We ran r²SCAN+U+rVV10 on Cs3FeCl4F2 in P4/mmm, no. 123 and found that its theoretical Eg is 2.53 eV.

When CsCaCl3 in R-3c, no. 167 is calculated with evGW0, the theoretical Eg is 8.94 eV.